TaV2Ge2 in P4/mbm, +1% uniaxial strain along [100]
functional: LDA (VWN)
density of states within about 0.2 eV of the Fermi level: 0.780 states/eV per atom